At the DFT (r2SCAN) level, CdHg₂O₂ (#166) shows a volume of 19 Å3/atom.
At the HSE06+D3 level, F₈MoV (#4) shows a theoretical energy gap of 2.5 eV.